| Formula | Symmetry | Method | Electron occupation of the 3d subshell per iron atom | Occupied Fe 3d band center relative to the valence band maximum [eV] | Electron occupation of the 2p subshell per carbon atom | Occupied C 2p band center relative to the valence band maximum [eV] | Electron occupation of the 2p subshell per nitrogen atom | Occupied N 2p band center relative to the valence band maximum [eV] |
|---|---|---|---|---|---|---|---|---|
| FeC6N2H4Br2 | Pmc21 | r2SCAN+rVV10 | 6.2 | -3.32 | 2.4 | -6.46 | 3.4 | -6.00 |